Calculated properties

Crystal & Space group & System & expt. & Method & Remark & Computed band gap E$_g$ [eV] \\
\hline
Ba$_2$SrPbTe$_4$ & P2/m, no. 10 & keeping the Ba$_2$SrCaTe$_4$ lattice & - & r²SCAN & - & 2.27 \\
La$_2$IrGe & P2$_1$/m, no. 11 & - & - & r²SCAN-L & - & 0.00 \\
Cu$_3$Se$_2$ & R32, no. 155 & - & - & HSEsol & - & 0.00 \\
ZrTi$_2$Se$_6$ & P$\bar{3}$1m, no. 162 & - & - & MS-PBEl & - & 0.00 \\
HfPd$_7$ & Fm$\bar{3}$m, no. 225 & at 4.5 GPa & - & r²SCAN & - & 0.00 \\
Nb$_2$Re$_2$Se$_5$Te$_3$ & P3m1, no. 156 & - & - & HSE & - & 0.00 \\
Ba$_3$Au$_2$Zn$_2$P$_4$ & P$\bar{3}$m1, no. 164 & at 8 GPa & - & v2-sregTM & - & 0.00 \\
W$_3$Ag$_2$Ni & P4/mmm, no. 123 & keeping the W$_3$Ir$_2$Ni lattice & - & HSE03 & - & 0.00 \\
Hg$_4$PbTe$_5$ & R$\bar{3}$m, no. 166 & - & - & HSE & - & 0.00 \\
SrAg3 & P63/mmc & - & - & HSE & - & 0.00 \\
ScAl$_3$N$_4$ & R3m, no. 160 & keeping the GaAl$_3$N$_4$ lattice & - & vdW-DF & - & 3.28 \\
K$_2$NaSbO$_4$ & I$\bar{4}$, no. 82 & - & - & HSE & doubtful: it relaxed to a cell whose proportions differ from the given one's by over 8% & 4.48 \\
Ba$_2$Al$_2$O$_5$ & Immm, no. 71 & - & - & GW (G0W0@PBEsol) & - & 4.31 \\
GeH4 & Pmma & - & - & mTASK & - & 0.00 \\
hafnium digermanide & I4/mmm, no. 139 & - & HfGe2 (Cmcm): band gap 0 eV (a metal, no gap) & GGA-PBEsol & - & 0.00 \\
Ni$_5$B$_2$ & Cmmm, no. 65 & without spin polarization & - & SCAN & - & 0.00 \\